* monoclinic CdSn5S6 (Pm), biaxially strained by +1.5% in the (010) plane: DFT-LDA average electron effective mass 0.32 m_0
* tetragonal AgO, biaxially strained by -1.5% in the (100) plane: DFT (PBEsol) strain energy 1.351 meV/atom, mean biaxial stress (tension positive) -0.955 GPa